Calculated properties

Calculations on an O atom (bonded to 2 Ga and 1 Zn at 1.83 to 1.95 Å) in InGaZnO₄ (amorphous, low density, 5.53 g/cm³) (defect-free, quenched sample 5) with r2SCAN with semicore states (remark: such values missed their lab check; a learned potential made the glass) yield a NQCC C_Q for ¹⁷O of 4.93 MHz.